Calculated properties

## ZnMoO4 (P2/c)
DD-r²SCANH results
theoretical band gap: 4.0 eV
observed: band gap = 3.22 eV (wolframite)

## CuRh₂Ta (#225)
HISS+SOC results
theoretical band gap: 0.0 eV

## CdAu₂I₄ (#121)
PBEsol results
theoretical band gap: 0.8 eV

## ZrHfS₂Se₂ (#10)
HSE06+D3(BJ) results
theoretical band gap: 0.9 eV

## MgLaAgP2 (Cm)
HSE06 results
theoretical band gap: 1.3 eV

## Ga₂V₄CN (#164)
SCAN+rVV10 results
theoretical band gap: 0.0 eV

## Sn₂Au₂InCu (#160), on the lattice of AgInAu2Sn2
r2SCAN results
theoretical band gap: 0.0 eV

## Ag2AuIn (P4/mmm)
HISS results
theoretical band gap: 0.0 eV

## In₂TlKF₄ (#6)
PBEsol results
theoretical band gap: 0.8 eV

## LuInF4 (C2/c)
HSE03+SOC results
theoretical band gap: 3.6 eV

## SnCd₄Te₅ (#166)
LDA results
theoretical band gap: 0.0 eV

## SnSi7C2Ge6 (Imm2)
HSE06 results
theoretical band gap: 0.0 eV